When the etch step (*O)2(*SiCl)SiCl + HCl(g) → (*O)(*SiCl)SiCl2 + *OH (HCl breaking the Si-O back bond; O inserted in two of its back bonds) on chlorine-passivated Si(100)-2×1 surface with one chlorine atom on each dimer atom (1.18 nm² supercell) is calculated with HSE06-D3(BJ)//r²SCAN+rVV10 (remark: not checked against measurements), the energy of adsorption before reaction (negative = favourable) is -0.17 eV and the reaction energy from separated reactants to product is 0.31 eV.
We ran r²SCAN+rVV10 on the etch step (*O)2Si(OH)2 + HF(g) → (*O)2SiF(OH) + H2O(g) (HF replacing OH, with a neighbouring group of the surface as the proton's relay) on a-SiO2, surface OH number density = 4.1 per nm² (reactant-state bonds at one Si centre: r(Si–O) = 1.60/1.63/1.64/1.64 Å, cell area = 1.45 nm²) (remark: not checked against measurements; one patch of a glass that a learned potential made; one site of one small amorphous model; the surface is metastable, as it has a lower form) and found that its adsorption energy of the reactant in the initial state, negative when bound is -0.78 eV, its ΔEr from isolated reactants to desorbed products is -0.08 eV, its reaction energy ΔE = E(separated products) − E(separated reactants), best site found is -0.31 eV and its reaction energy before product desorption, relative to the separated reactants is -0.40 eV.